derived from the RPA on a second structure type (on r2SCAN's orbitals) run on ZrAuTl (space group F-43m, No. 216), type: ZrBeSi finished: unsigned energy difference vs. the ZrBeSi-type structure (RPA) = 12 meV per atom